- orthorhombic BCrO₄Sn [No. 62], 600 K: r²SCAN+U frequency at 50% cumulative lattice thermal conductivity 53 cm-1, frequency at 90% cumulative lattice thermal conductivity 165 cm-1
- CuInCr4Se8 [F-43m], at 300 K: r²SCAN frequency at 50% cumulative lattice thermal conductivity 44 cm-1, frequency at 90% cumulative lattice thermal conductivity 102 cm-1
- trigonal BaFeO₆Rh [No. 149], 600 K: r²SCAN+U frequency at 50% cumulative lattice thermal conductivity 65 cm-1, frequency at 90% cumulative lattice thermal conductivity 268 cm-1
- monoclinic ClDyMoO₄ [No. 12], 300 K: r²SCAN frequency at 50% cumulative lattice thermal conductivity 45 cm-1, frequency at 90% cumulative lattice thermal conductivity 199 cm-1
- Mg3Al2Se6 [R3], at 300 K: r²SCAN+rVV10 frequency at 50% cumulative lattice thermal conductivity 34 cm-1, frequency at 90% cumulative lattice thermal conductivity 102 cm-1
- monoclinic BaFeNi₃O₈ [No. 12], 600 K: r²SCAN+U frequency at 50% cumulative lattice thermal conductivity 125 cm-1, frequency at 90% cumulative lattice thermal conductivity 277 cm-1
- O₇Pt₂Tl₂ pyrochlore, 600 K: r²SCAN frequency at 50% cumulative lattice thermal conductivity 49 cm-1, frequency at 90% cumulative lattice thermal conductivity 189 cm-1
- tetragonal BeP₂ [No. 92], 300 K: r²SCAN frequency at 50% cumulative lattice thermal conductivity 92 cm-1, frequency at 90% cumulative lattice thermal conductivity 164 cm-1
- trigonal Ba₃O₉Sn₂Ti [No. 164], 300 K: r²SCAN frequency at 50% cumulative lattice thermal conductivity 64 cm-1, frequency at 90% cumulative lattice thermal conductivity 222 cm-1
- monoclinic P₅Sb [No. 8], 600 K: r²SCAN+rVV10 frequency at 50% cumulative lattice thermal conductivity 78 cm-1, frequency at 90% cumulative lattice thermal conductivity 200 cm-1
- tetragonal GeP₄SiZn₂ [No. 82], 300 K: r²SCAN frequency at 50% cumulative lattice thermal conductivity 50 cm-1, frequency at 90% cumulative lattice thermal conductivity 91 cm-1
- rhombohedral HgO₂Sr [No. 166], 600 K: r²SCAN frequency at 50% cumulative lattice thermal conductivity 38 cm-1, frequency at 90% cumulative lattice thermal conductivity 121 cm-1